First-principles data

According to PBEsol, YAgS2 [P3m1, #156] has a static dielectric constant of 14.3.
According to r²SCAN, CuPb2As3 [Cc] has a lowest optical phonon at the zone centre (negative if imaginary) of 35.22 cm⁻¹.
At the MACE-MPA-0 (machine-learned potential) level, Ba2AuP [R3m, #160] shows a lowest optical phonon at the zone centre (negative if imaginary) of 45.19 cm⁻¹.
At the PBEsol level, BaSrCaFeO5 [Imm2, #44] (at 4 GPa) shows a density of states within about 0.2 eV of the Fermi level of 0.395 states/eV per atom, a spin polarisation near the Fermi level of -88.40 % and a largest spin moment on one atom of 2.213 μB.
At the PBEsol level, Si [C2/m] (at 2 GPa) shows a lowest optical phonon at the zone centre (negative if imaginary) of 57.87 cm⁻¹.
According to r²SCAN, La4Mg3Ga [R-3m, #166] (at 3 GPa) has a lowest optical phonon at the zone centre (negative if imaginary) of 67.59 cm⁻¹.
At the TPSSh level, Al8NP7 [P-4m2, #115] (at 6 GPa) shows a calculated smallest direct gap of 1.490 eV.
According to PBEsol, MgZn2Se2Te [Cm, #8] has a lattice constant a of 13.75 Å, a lattice constant b of 4.163 Å, a lattice constant c of 5.901 Å, a density of 4.785 g/cm³, a mean distance to the nearest neighbour of 2.492 Å and a mean distance from Zn to its 4 nearest neighbours of 2.517 Å.
According to rVV10+SOC, CuAl [P4/mmm, #123] has a lowest optical phonon at the zone centre (negative if imaginary) of 230.5 cm⁻¹.
At the HSE06 level, Zr3Ti3Ge2Si [P-62m, #189] shows a density of states within about 0.2 eV of the Fermi level of 0.429 states/eV per atom.
According to HSE06, Sc2GaN3 [Pmmn, #59] (on the lattice of Sc2AlN3) has a calculated smallest direct gap of 1.814 eV.
According to r²SCAN, Hf3ZrGe4Sb4 [I4mm] (remark: without LO-TO splitting) has a highest zone-center phonon frequency of 215 cm⁻¹.
At the vdW-DF-cx level, Ca4GeS5 [I4, #79] (remark: doubtful: it includes the strain energy of another functional's geometry) shows a formation energy of -1.95 eV per atom.
According to HSE06, In3GaP3As [Pm, #6] (at 4 GPa) (remark: without LO-TO splitting) has a highest zone-center phonon frequency of 376 cm⁻¹.
At the r2SCAN+rVV10 level, MgCd2SeTe2 [Cm] shows a calculated band gap of 1.50 eV.
At the HSE06 level, Cd2Zn3S2Te3 [R3m, #160] (at 1.5 GPa) shows a calculated smallest direct gap of 0.958 eV.
According to r²SCAN, Ba2Ag8ZnHg [P-6m2] has an elastic constant C33 of 104.0 GPa, an elastic constant C44 of 19.33 GPa, a Poisson's ratio (Hill average) of 0.347, a longitudinal speed of sound in a polycrystal of 3.241 km/s, a transverse speed of sound in a polycrystal of 1.568 km/s and an elastic Debye temperature of 184.9 K.
At the HSE06 level, BaMg2Se3 [Immm, #71] shows a lattice constant a of 4.244 Å, a lattice constant b of 5.475 Å, a lattice constant c of 13.63 Å, a density of 4.434 g/cm³, a mean distance to the nearest neighbour of 2.740 Å and a mean distance from Se to its 2 nearest neighbours of 2.613 Å.
According to PBEsol, Sr8Sb3As [Amm2, #38] has a formation energy of -0.88 eV per atom.
According to TPSS, wurtzite CdSe (+1% biaxial strain in the (10-10) plane) has an energy relative to the unstrained cell of 1.063 meV/atom and a mean in-plane stress, positive in tension of 0.631 GPa.
At the PBEsol level, ZrTaGe2Si2 [C2/m, #12] shows a density of 8.110 g/cm³, a mean distance to the nearest neighbour of 2.733 Å, a lattice constant a of 9.163 Å, a lattice constant b of 3.351 Å, a lattice constant c of 6.781 Å and a β of the conventional cell of 111.3 °.
At the r²SCAN level, SrAl2TeSe3 [Aem2, #39] shows a mean electronic relative permittivity of 5.226 and a long-wavelength refractive index (mean over directions) of 2.286.
According to TPSS, RhPt [Pm-3m, #221] has a formation energy of 0.21 eV per atom.
At the PBEsol level, half-Heusler TiPtGe [F-43m] shows a volume of 17.2 Å³ per atom.